Task: estimate the DFT (LDA) result for hafnium(IV) oxide [P42/nmc] (+3% axial strain in the [001] direction).
Answer: energy relative to the unstrained cell 9.293 meV/atom and uniaxial stress, positive in tension 8.783 GPa

Task: estimate the DFT (r2SCAN) result for lead disulfide [I4/mcm] (+3.6% axial strain in the [100] direction).
Answer: energy relative to the unstrained cell 3.422 meV/atom and uniaxial stress, positive in tension 1.295 GPa

Q: What does PET-OMat-S (machine-learned potential) give for CdCu2O8V2Zn [C2/m] (+4.5% (001) biaxial strain, out-of-plane dimension fixed)?
A: The energy relative to the unstrained cell is 27.95 meV/atom and the mean in-plane stress, positive in tension is 6.912 GPa.

Task: estimate the r2SCAN+D3(BJ) result for Al6InN7 [R3m] (under uniaxial strain of +1% in the [0001] direction, other dimensions fixed).
Answer: energy relative to the unstrained cell 1.539 meV/atom and uniaxial stress, positive in tension 4.456 GPa